## O diffusion along the Σ11 (113)[1-10] symmetric tilt grain boundary in fcc Rh
RPBE results
remark: the same calculation in r2SCAN missed its lab check
energy of the substitutional O above the most stable state of O there: 0.34 eV
energy of the interstitial O above the most stable state of O there: 0.00 eV